- Pt1 Si2 (Pnnm, no. 58): r²SCAN density of states within about 0.2 eV of the Fermi level 0.313 states/eV per atom
- In4AlPSb4 (Imm2): HSE volume 31.6 Å³/atom
- Al3 Mo4 (I4/mmm, no. 139): r²SCAN lattice constant a 3.233 Å, lattice constant c 20.49 Å
- SnGe6Si (Cm): r²SCAN lattice constant a 26.70 Å, lattice constant b 4.073 Å, lattice constant c 7.059 Å
- Ni1 O2, sulfur substituting for oxygen in a sheet, 1 of 24 replaced: optB88-vdW (remark: doubtful) ionization energy 8.16 eV
- In3 Mg2 Rh1 (Pmma, no. 51), neutral oxygen interstitial, 24-atom supercell: GGA-PBEsol density of states within about 0.4 eV of the Fermi level 0.368 states/eV per atom
- YGeS (I4/mmm), (100) surface, 5.6 Å film: HISS work function 4.19 eV
- ordered Ga0.625Al0.375Sb (Cmm2, no. 35), silicon substituting for antimony (next to 3 Al and 1 Ga), 1 of 16 replaced: r²SCAN+SOC (remark: doubtful: it includes the strain energy of another functional's geometry) substitution energy 1.06 eV
- Ga1 Ni1 V1 (I4mm, no. 107), neutral nickel-on-vanadium antisite defect, 27-atom supercell, referenced to the pure elements: GGA-PBEsol defect formation energy 0.41 eV
- C1 N3 V1 W3 (P3m1, no. 156), neutral nitrogen interstitial, 32-atom supercell, referenced to the pure elements: SOGGA (remark: doubtful: it includes the strain energy of another functional's geometry) defect formation energy 3.03 eV
- Zr2TiCN2 (P3m1), Ta substituting for Zr (next to 3 C and 3 N), 1 in 8: optB88-vdW (remark: doubtful: it includes the strain energy of another functional's geometry) substitution energy 1.05 eV
- Al7P2As3Sb2 (R3m), neutral Al interstitial, 56-atom cell, from the pure elements: HSE (remark: doubtful: it includes the strain energy of another functional's geometry) defect formation energy 3.29 eV